{"compound": "hydroxylated monoclinic ZrO2(-111) with 4.5 bridging OH nm⁻²", "system": "reaction O-H* + Zr(NMe2)4 → O-Zr(NMe2)3* + HNMe2 (Zr(NMe2)4 = tetrakis(dimethylamido)zirconium) at a full inhibitor layer of butanethiol (bound by BuSH + OH* → C4H9S* + H2O; 3.0 per nm²), less one molecule per cell,, 1.33 nm² slab cell, gas phase at 10 Pa", "method": "transition-state theory on r²SCAN+rVV10", "remark": "not checked against measurements; an unconfirmed saddle; other bonds change too; with estimated vibrations", "log10 of the net rate per site in s⁻¹ at 150 °C, for this reaction in the absence of competing ones": 4.1, "log10 of the net rate per site in s⁻¹ at 250 °C, for this reaction in the absence of competing ones": 2.4, "log10 of the net rate per site in s⁻¹ at 350 °C, for this reaction in the absence of competing ones": 0.7}
{"compound": "Cu(111) (clean surface)", "system": "reaction AlCl3 → AlCl2* + Cl* at a full inhibitor layer of aniline (bound by aniline → C6H6N* + ½ H2; 5.4 per nm²), 1.48 nm² slab cell, gas phase at 10 Pa", "method": "transition-state theory on r²SCAN+rVV10", "remark": "not checked against measurements; an inhibitor lifts off the surface, over an unknown barrier; from a constrained structure, not a true saddle; includes a rearrangement of the surface; the product can fall back, so it assumes a further step that takes 1 s; the top may be a constrained point on the way into the layer; with estimated vibrations", "log10 of the net rate per site in s⁻¹ at 150 °C, for this reaction in the absence of competing ones": -3.8, "log10 of the net rate per site in s⁻¹ at 250 °C, for this reaction in the absence of competing ones": -5.3, "log10 of the net rate per site in s⁻¹ at 350 °C, for this reaction in the absence of competing ones": -6.3}
{"compound": "amorphous Al2O3 carrying chemisorbed O-Mo(PhEt)(PhEt·H)* (from Mo(PhEt)2 + O-H*, H added to one PhEt), 7.2 OH per nm²", "system": "reaction Mo(PhEt)(PhEt·H)* + H2 → MoH(PhEt)* + PhEt·H2, 2.22 nm² slab cell, gas phase at 10 Pa", "method": "transition-state theory on HSE06-D3(BJ)//r²SCAN+rVV10", "remark": "not checked against measurements; a lower path may exist; a spin crossing wasn't calculated; a structure isn't fully relaxed; an unconfirmed saddle; its electronic state is in doubt; one patch of a glass that a learned potential made; the saddle may be that of another motion; the slab has a lower form; with estimated vibrations", "log10 of the net rate per site in s⁻¹ at 150 °C, for this reaction in the absence of competing ones": -12.9, "log10 of the net rate per site in s⁻¹ at 250 °C, for this reaction in the absence of competing ones": -8.9, "log10 of the net rate per site in s⁻¹ at 350 °C, for this reaction in the absence of competing ones": -6.5, "log10 of the net rate per site in s⁻¹ at 450 °C, for this reaction in the absence of competing ones": -4.9}
{"compound": "a-SiO2 slab with 4.1 surface OH per nm²", "system": "reaction O-[C10H23Si]* + Ru(EtCp)2 → O-Ru(EtCp)* + [C10H23Si]EtCp (Ru(EtCp)2 = bis(ethylcyclopentadienyl)ruthenium) at a full inhibitor layer of (dimethylamino)dimethyl(octyl)silane (bound by SiMe2(nOct)(NMe2) + H* → SiC10H23* + C2H7N; 2.8 per nm²), less one molecule per cell,, 1.45 nm² slab cell, gas phase at 10 Pa", "method": "transition-state theory on optB88-vdW//r²SCAN+rVV10", "remark": "not checked against measurements; from a constrained structure, not a true saddle; one patch of a glass that a learned potential made; the final products' energy is unknown; the reference layer relaxed to a lower form; the slab has a lower form; with estimated vibrations", "log10 of the net rate per site in s⁻¹ at 150 °C, for this reaction in the absence of competing ones": -55.9, "log10 of the net rate per site in s⁻¹ at 250 °C, for this reaction in the absence of competing ones": -45.8, "log10 of the net rate per site in s⁻¹ at 350 °C, for this reaction in the absence of competing ones": -39.0}